Calculated properties

Ca2TaPt4Si3 (No. 115) by vdW-DF3-opt2 => calculated VBM–CBM gap 0.00 eV
Hf4C3O (No. 166) by DFT (LDA) (remark: doubtful: it includes the strain energy of another functional's geometry) => E_form -1.53 eV atom⁻¹